Task: estimate the DFT-PBEsol result for the band of the skeletal bend at C bonded to O and W (mixed with the skeletal bend at W bonded to five C and four Mo; skeletal bend at C bonded to three Mo, O and W; 3 modes per cell) at the reacting site after the step W(CO)6 → W(CO)5* + CO* on pristine Mo(110) (1.1 nm² surface cell) (remark: not checked against measurements; the product may have lower forms).
Answer: IR band intensity per simulation cell (electric field along the surface normal) 13 km/mol

Task: estimate the HSE06 ΔSCF on r2SCAN+rVV10 geometries result for a Mo atom (bonded to 2 O and 2 Cl, and to F of the surface) of intact adsorbed MoO2Cl2 on AlN(0001) with 3/4 ML of F (1 ML = one per top-layer Al atom) (surface coverage 1.00 nm⁻²) (remark: its lab check passed, but had no case like this; the slab has an unscreened polarization field; the slab's own field lowers the top's lines by roughly 0.55 eV against the substrate's; its calibration, in a metal, may not carry over; a bond of the surface opens; less sure, as electrons probably drifted into a level that the hole pulls down; functionals disagree widely; less sure for a transition metal in a compound).
Answer: binding energy E_b of the molybdenum 3d5/2 level with respect to the vacuum level of the surface without adsorbates (calibrated to one measured line) 240.73 eV

Task: estimate the harmonic transition-state theory on r2SCAN+rVV10//rev-vdW-DF2 result for the reaction Al(CH3CH(CH2)CH3)3* → Al(CH3CH(CH2)CH3)2* + CH3CH(CH2)CH3* on Al-terminated Ni2Al3(10-11) (remark: the same calculation in rev-vdW-DF2 missed its lab check on barriers).
Answer: decadic logarithm of the forward rate coefficient in s⁻¹ at 200 °C 12.1, decadic logarithm of the forward rate coefficient in s⁻¹ at 300 °C 12.3, decadic logarithm of the forward rate coefficient in s⁻¹ at 400 °C 12.3, log10 of the site-normalized backward rate constant in s⁻¹ at unit coverages, 300 °C 3.5 and log₁₀ of the surface reaction probability per collision from the gas phase at 300 °C 0.0

Task: estimate the HSE06 at r2SCAN's lattice result for a defect pair of substitutional N on the As site and a vacant As site in cubic GaAs (charge +3, Cs symmetry, local vibrational mode: the 2nd highest of 3).
Answer: harmonic mode frequency ω (64-site supercell, Brillouin zone sampled at one point) 457 cm-1

Task: estimate the PBEsol on HSE06 geometries result for a defect pair of substitutional In on the Ga site and substitutional Mn on the Ga site in hexagonal GaN (charge -1, spin 5/2, about Cs symmetry, nucleus: In with 4 N at 2.08 to 2.11 Å, part of the defect, 3.21 Å from the atom with the most spin).
Answer: C_Q(¹¹⁵In) -69.1 MHz and site spin magnetisation (Voronoi-cell integration) 0.011 electrons

Q: What does DFT-r2SCAN give for a Zn atom (bonded to 4 O; 2.37 Å from the defect) at interstitial H (charge -1; as a hydroxyl; nearest metals Zn at 2.4 Å, Zn at 2.7 Å, Zn at 2.7 Å, In at 2.8 Å and In at 2.9 Å) in indium zinc oxide (amorphous, 2 In per 1 Zn) (remark: not checked against measurements; a learned potential made the glass; it may ionize in a larger cell; metals trap two of the electrons, and in HSE06 such forms are almost never as stable as charge +1; includes a lasting rearrangement of the glass; without the cell's charged background, about 0.2 eV higher per unit of positive charge; with the core hole its sign may differ)?
A: The initial-state Zn 1s binding energy relative to the average for zinc in the defect-free film is 0.26 eV and the initial-state Zn 1s core-level binding energy shift relative to the same atom in the defect-free structure is -0.37 eV.

Task: estimate the DFT-r2SCAN result for an O self-interstitial in rock-salt MgO (total spin moment of 1 μB in the +1 charge state and 0 μB in the 0 charge state) (remark: such energies were too low in their lab check).
Answer: E_em for electron capture at q = +1 (vertical, if radiative) 4.66 eV and Franck-Condon photoionization energy for hole release from charge +1 1.04 eV

Q: What does RPBE give for a S adatom on Nb(110) (remark: the same calculation in r2SCAN+rVV10 missed its lab check on barriers)?
A: The activation energy for adatom hopping along the easiest direction is 0.567 eV.